AlBaGaSe4 (P4/nbm, no. 125)
functional: LDA
conduction-band effective mass: 0.33 mₑ

MoO4Zn (I41/a, no. 88)
functional: vdW-DF3-opt2
conduction-band effective mass: 0.97 mₑ

GeS6Se2Sn3 (P3m1, no. 156)
functional: mBEEF
conduction-band effective mass: 0.47 mₑ

Cd7S2Se2Te3 (R3m, no. 160)
functional: r²SCAN
conduction-band effective mass: 0.10 mₑ

Ga4AlSb4As (I-4m2)
functional: r2SCAN+SOC
conduction-band effective mass: 0.04 mₑ

MgO2Sr (P3121, no. 152)
functional: PBEsol+D3
conduction-band effective mass: 0.37 mₑ

SrCdNBr (R-3m)
functional: r²SCAN
conduction-band effective mass: 0.22 mₑ

Br3Cl3CsIn2Y (P1, no. 1)
functional: HISS
remark: doubtful
conduction-band effective mass: 0.89 mₑ

Mg2Cd2SeS3 (Pmm2)
functional: PBEsol
conduction-band effective mass: 0.26 mₑ

Pb2Se3Sr (P-3m1, no. 164)
functional: LDA
conduction-band effective mass: 0.17 mₑ

GePb2Te3 (P-3m1, no. 164)
functional: HSE06
remark: doubtful
conduction-band effective mass: 0.13 mₑ

Al2Ga3InSb6 (C222, no. 21)
functional: r²SCAN
remark: doubtful
conduction-band effective mass: 0.13 mₑ

BeHg2MgTe4 (I-42m, no. 121)
functional: PBEsol
conduction-band effective mass: 0.07 mₑ

Li2YGaTe4 (I-4)
functional: SCAN+rVV10
conduction-band effective mass: 0.57 mₑ

Ag3Sb11 (Cm, no. 8)
functional: r2SCAN+rVV10
conduction-band effective mass: 0.30 mₑ

Ba3OSe4Si (R3m, no. 160)
functional: AK13
conduction-band effective mass: 0.80 mₑ

AlIn5P6 (R3, no. 146)
functional: PBEsol
conduction-band effective mass: 0.08 mₑ

As2Ba4BrH (R-3m, no. 166)
functional: LDA (VWN)
conduction-band effective mass: 0.63 mₑ

F3KLi2 (I4/mmm, no. 139)
functional: LDA
conduction-band effective mass: 0.61 mₑ

RbPbSbBr4Cl2 (C2)
functional: r²SCAN
conduction-band effective mass: 0.72 mₑ

ordered Mg0.125Cd0.875S (P3m1, no. 156)
functional: PBEsol
conduction-band effective mass: 0.14 mₑ

Cd2MgS3SeZn (Cm, no. 8)
functional: vdW-DF-C09
conduction-band effective mass: 0.15 mₑ

LiFeZr2O6 (R3)
functional: r2SCAN+rVV10
remark: doubtful
conduction-band effective mass: 4.08 mₑ

LaMgNO (Pmc21, no. 26)
functional: HSE06
conduction-band effective mass: 0.36 mₑ

Cl2Cs2F4Te (I4/mmm, no. 139)
functional: AM05
remark: doubtful
conduction-band effective mass: 1.86 mₑ

BaMn2O8Sr2 (R3m, no. 160)
functional: PBEsol
conduction-band effective mass: 1.80 mₑ

AlMg2NaTe4 (I-42m, no. 121)
functional: r²SCAN
conduction-band effective mass: 0.21 mₑ

CdI4V (C2/m, no. 12)
functional: r2SCAN+D3(BJ)
conduction-band effective mass: 0.47 mₑ

Cd2HgTe4Zn (I-4, no. 82)
functional: r²SCAN
conduction-band effective mass: 0.07 mₑ

BaMgO8S2 (R-3, no. 148)
functional: LDA
conduction-band effective mass: 0.49 mₑ

Li2B2STe2Se (C2)
functional: v2-sregTM
conduction-band effective mass: 0.43 mₑ

Ag2GaAlO4 (I-4)
functional: vdW-DF
conduction-band effective mass: 0.25 mₑ